Calculated properties

r2SCAN+rVV10 predicts that the face-centered cubic Al(110)/orthorhombic Ca₃GeO(121) interface has a shortest film–substrate distance of 2.71 angstrom and an interface dipole potential of 1.84 eV.
r2SCAN gives the Pd/AlGaN₂(101̄0) metal-semiconductor junction an interfacial energy γ of 1.41 J/m^2.
r2SCAN with HSE06 band edges predicts that the YZn/4H-SiC(0001) metal-semiconductor junction (remark: this method failed its lab check) has a ΦBn of 1.24 eV and a ΦBp of 1.89 eV.
r2SCAN+rVV10 predicts that the TiSe₂/ML PdSe₂ junction has a work per unit area to rigidly separate the interface of 0.271 J/m^2, an interlayer spacing at the contact of 3.172 angstrom, a contact work function of 5.528 eV and an E_vac(with sheet) − E_vac(without sheet) of -0.186 eV.
r2SCAN with HSE06 band edges gives a crystalline MoNbN₂/amorphous Al₂O₃ stack, with 7 interfacial O atoms per nm² (remark: a learned potential made the glass; doubtful) a ΦBp of 2.503 eV.
r2SCAN gives the amorphous Tm₀.₈Nb₀.₂O₁.₇/InP interface (remark: a learned potential made the glass; this method failed its lab check) an insulator mass density ρ of 8.161 g/cc and an insulator's high-frequency relative permittivity ε∞ of 4.004.
r2SCAN+rVV10 with HSE06 band edges predicts that F-43m GaSb(110) on I-42d CuAlTe2(110) has a band offset VBM(GaSb) − VBM(CuAlTe₂) of 0.76 eV and a band offset CBM(GaSb) − CBM(CuAlTe₂) of -0.74 eV.
r2SCAN+rVV10 predicts that tetragonal ZnGeAs₂(101) on a tetragonal CdSiAs₂(101) substrate, lattice match 2 (remark: not checked against measurements) has a band offset VBM(ZnGeAs₂) − VBM(CdSiAs₂) of 0.30 eV and a band offset CBM(ZnGeAs₂) − CBM(CdSiAs₂) of -0.22 eV.
r2SCAN gives fluorine interstitial at the TiSi(001)/Si(111) interface (at a coverage of 1.95 × 10¹⁴ atoms cm⁻²) (remark: another sort of site lies lower; the Fermi level reaches a band edge; an idealized interface; this method failed its lab check) a barrier height for electrons (ΦB,n) of 0.04 eV and a p-type SBH of 0.73 eV.
r2SCAN+rVV10 with HSE06 band edges predicts that a tetragonal WSi₂(101) contact to orthorhombic BaPdS₂(110) (remark: this method failed a lab check: a barrier's change between two metals on one substrate) has a ΦBn of 0.28 eV and a ΦBp of 0.92 eV.
r2SCAN+rVV10 with HSE06 band edges gives a trigonal Sb₂Te(0001) contact to rhombohedral KLuS₂(101̄1) (remark: this method failed a lab check: a barrier's change between two metals on one substrate) a ΦBn of 1.72 eV and a ΦBp of 1.56 eV.
r2SCAN+rVV10 gives the hexagonal SrAs(101̄0)/monoclinic SrBi₂O₄(100) interface a work per unit area to separate the interface into two free surfaces of 0.77 J/m^2, a shortest film–substrate distance of 2.51 angstrom and an interface dipole potential of 0.14 eV.
a dielectric-dependent hybrid with spin–orbit coupling predicts that the junction between Ba₀.₅Sr₀.₅Hf₀.₅Ti₀.₅O₃ and NaTaO₃ on a (001) AgNbO₃ substrate has a band offset VBM(Ba₀.₅Sr₀.₅Hf₀.₅Ti₀.₅O₃) − VBM(NaTaO₃) of 0.152 eV, a calculated energy gap of Ba₀.₅Sr₀.₅Hf₀.₅Ti₀.₅O₃ of 4.511 eV and a calculated energy gap of NaTaO₃ of 4.345 eV.
r2SCAN+rVV10 gives the hexagonal LaCu₂(101̄0)/hexagonal ZnS(101̄0) [4H polytype] interface (remark: this method failed a lab check: work of separation) a work per unit area to separate the interface into two free surfaces of 1.70 J/m^2.
r2SCAN+rVV10 predicts that the tetragonal Mo₂B(101)/pyrochlore-type La₂Zr₂O₇(110) interface has a shortest film–substrate distance of 1.98 angstrom and an interface dipole potential of 1.22 eV.
r2SCAN+rVV10 gives the cubic TiRu(100)/cubic InSb(100) interface (remark: this method failed a lab check: work of separation) a work per unit area to separate the interface into two free surfaces of 3.14 J/m^2.
r2SCAN gives a crystalline Hf₃W/amorphous Al₂O₃ stack, with 4.5 interfacial O atoms per nm² (remark: a learned potential made the glass; this method failed its lab check) a metal gate effective work function of 3.336 eV.
r2SCAN+rVV10 with HSE06 band edges gives orthorhombic BaSiN₂(010) on a tetragonal CuBSe₂(101) substrate a band offset VBM(BaSiN₂) − VBM(CuBSe₂) of 0.91 eV and a band offset CBM(BaSiN₂) − CBM(CuBSe₂) of 2.71 eV.
r2SCAN with HSE06 band edges gives the Nb₃Ga/4H-SiC(0001̄) metal-semiconductor junction (remark: this method failed its lab check) a ΦBn of 1.32 eV and a ΦBp of 1.82 eV.
r2SCAN+rVV10 gives the tetragonal AgInS₂(101)/hexagonal InGaO₃(0001) interface a work per unit area to separate the interface into two free surfaces of 0.96 J/m^2, a shortest film–substrate distance of 2.02 angstrom and an interface dipole potential of 0.80 eV.
r2SCAN gives the Ag/4H-SiC(0001̄) metal-semiconductor junction an interfacial energy γ of 2.12 J/m^2.
a dielectric-dependent hybrid with spin–orbit coupling predicts that the junction between β-(Al0.25Ga0.75)2O3 and β-(Al0.75Ga0.25)2O3 on a (010) β-(Al0.25Ga0.75)2O3 substrate (remark: this method failed a lab check: barrier for holes) has a band offset VBM(β-(Al0.25Ga0.75)2O3) − VBM(β-(Al0.75Ga0.25)2O3) of 0.192 eV.
r2SCAN with HSE06 band edges gives the VNi₂Ga/O-terminated diamond(001) metal-semiconductor junction (remark: this method failed its lab check) a ΦBn of 3.05 eV and a ΦBp of 2.25 eV.
r2SCAN+rVV10 predicts that the orthorhombic Fe₃Al₂Si₄(010)/cubic CsPbF₃(100) interface has a shortest film–substrate distance of 1.72 angstrom and an interface dipole potential of -0.03 eV.